Simulation summary

Cd3ZnTe4 (P-43m) by r2SCAN+rVV10 -> E_above_hull 8 meV per atom, cohesive energy Ec 2.47 eV/atom, density ρ 5.77 g/cm³, spin-orbit-corrected formation energy per atom -0.505 eV/atom